Computed values

[HSE06 ΔSCF] SiO2 on Si(001) under 1.5% biaxial tension, Si atom (bonded to 4 Si at 2.36 to 2.37 Å; 8.7 Å into the Si from the interface) in a stack (remark: atoms' shifts narrowly missed their lab check; one small model of the interface; the frozen core made Si's shifts 12% too large in test molecules): core-level Si 2p binding-energy shift (relative to the mean line inside the Si) = -0.01 eV
[r2SCAN] bixbyite In2O3 (Ia-3, No. 206), C(O)–W(In) center, charge +3, C1 symmetry, atom: the defect's C, with 1 O, 1 W and 2 In as neighbours: on-site force constant (stiffest axis, with all other atoms held) = 32.2 eV/Å², on-site force constant (middle axis, with all other atoms held) = 12.8 eV/Å², on-site force constant (softest axis, with all other atoms held) = 6.99 eV/Å²